Computed values

With r2SCAN, we obtain for Mg2RuPt9 (P4/mmm, #123) a near-Fermi-level density of states (DOS, window half-width ≈ 0.4 eV) of 0.914 states/eV per atom.